Computed values

We ran SevenNet-0 (machine-learned potential) on Co$_{2}$AgRu$_{4}$ (Imm2) (remark: doubtful: it relaxed to a cell whose proportions differ from the given one's by over 8%) and found that its volume per atom is 14.0 Å^3/atom.